Q: What does hybrid DFT (HSE06) give for Fe on Si's site in β-Si3N4 [P63/m] (charge -1, spin 5/2, about Cs symmetry, nucleus: N with 2 Si at 1.68 Å and 1 Fe at 1.90 Å, 1.9 Å from the atom with the most spin)?
A: The net p spin on the atom (in its PAW sphere) is 0.105 electrons.

Task: estimate the hybrid DFT (HSE06) result for a F interstitial defect next to Ga-site Al in monoclinic InGaZnO4 [P2/m] (Ga and Zn ordered in rows, charge +2, spin 3/2, about C1 symmetry, nucleus: O with 1 Ga at 1.85 Å and 1 Al at 1.96 Å, with the most spin).
Answer: net p spin on the atom (in its PAW sphere) 0.608 electrons

Task: estimate the hybrid DFT (HSE06) result for a B interstitial defect in monoclinic HfO2 (charge -2, spin 1/2, about C1 symmetry, nucleus: O with 3 Hf at 2.02 to 2.13 Å, 2.68 Å from the atom with the most spin) (remark: this charge is never the stable one).
Answer: net p spin on the atom (in its PAW sphere) 0.021 electrons

Task: estimate the hybrid DFT (HSE06) result for Al-site Sb in sapphire (Al2O3) (charge -1, spin 1/2, about C3 symmetry, nucleus: O with 3 Al at 1.80 to 1.90 Å, 2.61 Å from the atom with the most spin, mean of 3 alike).
Answer: net p spin on the atom (in its PAW sphere) 0.033 electrons